Ba2ScAgO4 in P4/mmm / MACE-MPA-0+D3(BJ) (machine-learned potential) (remark: without LO-TO splitting) / highest zone-center phonon 561 cm-1
Mg2AlNO2 in Cmc21 / SevenNet-l3i5 (machine-learned potential) (remark: without LO-TO splitting) / highest zone-center phonon 785 cm-1